Calculated properties

wurtzite GaN (P63mc), Li on Ga's site next to S on N's site, charge -1 by r2SCAN -> q$_{Bader}$(Ga) averaged over 2 atoms 3.8 Å from the defect center 1.60 e
dissociative electron attachment to gas-phase SnCl$_4$(OH$_2$) giving SnCl$_3$(OH$_2$)⁻ (a weakly bound complex of fragments) + Cl by CCSD(T)//ωB97X-D3(BJ) (remark: not checked against measurements) -> thermodynamic threshold (T = 0 K) -0.69 eV
C-type yttria, pair made of Hf on the Y site and N on the O site, charge 0, on the Y site with 6 O at 2.25 to 2.33 Å, atom: N with 1 Hf at 2.03 Å and 3 Y at 2.27 to 2.35 Å, part of the defect by r²SCAN ΔSCF (remark: such values missed their lab check) -> N 1s core-level binding energy shift relative to substitutional N on the O site in charge state -1 0.75 eV, initial-state component of the N 1s XPS chemical shift, referenced to nitrogen substituting for oxygen in the -1 charge state 0.70 eV, final-state contribution to the N 1s core-level shift relative to N on the O site in charge state -1 0.05 eV
first intermediate in the aqueous cleavage of the Si-N bond of SiF2-NH in the ring SiF2NH(SiH2NH)3 (a cluster model of silicon nitride) by acid hydrolysis with H3O⁺, 3 further explicit waters, etchant at 1 mol/L, associative path; at this point: adduct by B3LYP-D4/C-PCM -> d(Si–N) for the bond to the leaving group 1.862 angstrom, length of the new Si-O bond 1.714 angstrom, bond angle between the newly attached and departing groups 114 deg
H-terminated Si(110) (one H per surface Si atom), etch step H2O2(g) → H2O (near the surface, with no covalent bond to it) + O (on the site's own Si and its neighbour Si), with the surface's Si-Si parted (the first reaction of H2O2 near the Si-Si back bond of (*Si)(*SiH)2SiF), A$_{cell}$ = 1.25 nm² by RPBE//r²SCAN+rVV10 (remark: r2SCAN+rVV10 missed its lab check on barriers; a structure isn't fully relaxed; another bond may react more easily) -> activation energy E$_a$ with respect to the adsorbed reactant state 0.63 eV, transition-state energy relative to the separated reactants 0.72 eV, reverse activation energy 4.91 eV, ΔE‡_overall (maximum of E$_j$ − E$_i$ with state j after state i) 0.72 eV
initially bare hexagonal La$_2$O$_3$(0001) after adsorption of 5.8 HF per nm², 1.20 nm² slab cell by r²SCAN+rVV10 (remark: a rebuilt layer, which a real surface needn't reach) -> ⟨q$_{Bader}$⟩, added H, CN_O = 1 0.53 e, mean H-O bond length for added H bonded to 1 O 0.961 angstrom
h-boron nitride (P6$_3$/mmc, hexagonal), pair made of Al on the B site and O on the N site, at the measured lattice, charge 0, spin 1/2, about Cs symmetry, nucleus: B with 3 N at 1.47 to 1.51 Å, with the most spin by r²SCAN on HSE06 geometries (remark: in a test radical the isotropic part was over 25% off the all-electron value) -> a$_{iso}$(¹¹B) 39.8 MHz, A$_{dip}$(¹¹B) (A∥ = A$_{iso}$ + 2A_dip) 18.4 MHz
the gas-phase abstraction B(CH3)3 + Cl → B(CH2)(CH3)2 + HCl by transition-state theory with Eckart tunneling on r²SCAN-D4//ωB97X-D3(BJ) (remark: a lower saddle may exist; overstated, as the saddle lies below the reactants) -> log₁₀[k$_∞$(100 °C)/(cm³ molec⁻¹ s⁻¹)] -9.3, log₁₀[k$_∞$(200 °C)/(cm³ molec⁻¹ s⁻¹)] -9.3, log₁₀[k$_∞$(300 °C)/(cm³ molec⁻¹ s⁻¹)] -9.2, log₁₀[k$_∞$(400 °C)/(cm³ molec⁻¹ s⁻¹)] -9.2